Simulation summary

- (100)-oriented tetragonal SrCo2Ga2 surface (space group I4/mmm, #139), t_film = 6.2 Å: SevenNet-0 (machine-learned potential) E_surf 0.99 J/m^2
- (110)-oriented tetragonal Zr2MnRh surface (space group P4/mmm, #123), t_film = 9.0 Å: HISS (remark: doubtful: it includes the strain energy of another functional's geometry) E_surf 1.18 J/m^2
- rhombohedral LuCuO2 (space group R-3m, #166), Zr on the Lu site, on 1 of 7 sublattice sites: RS-DDH calculated widest gap in the density of states around EF 2.816 eV, calculated highest occupied to lowest unoccupied eigenvalue gap 1.118 eV, total magnetic moment per cell 1 μB, maximum local spin moment 0.359 μB
- rutile RuO2, S on the O site, on 1 of 16 sublattice sites: r2SCAN+D3(BJ)-ATM (remark: doubtful: it includes the strain energy of another functional's geometry) substitution energy E_sub 2.49 eV
- (001)-oriented orthorhombic BaNiGa2 surface (space group Cmcm, #63), t_film = 3.5 Å: HSE (remark: doubtful: the k-mesh, or the interpolation on it, may be too coarse) E_vac − EF 2.97 eV
- (101)-oriented tetragonal MgZr surface (space group P4/nmm, #129), t_film = 8.7 Å: LDA calculated Eg 0.00 eV
- Sn4Pb3GeSe2Te6 (space group Pm): HSE (remark: doubtful: it includes the strain energy of another functional's geometry) ΔE_mix vs. R3m Sn2Ge2SeTe3 and R3m Sn2Pb2SeTe3 1.824 meV atom⁻¹
- (100)-oriented tetragonal Pu2Ni2Sn surface (space group P4/mbm, #127), t_film = 7.0 Å: PET-OMat-S (machine-learned potential) (remark: not the ground state) E_surf 1.22 J/m^2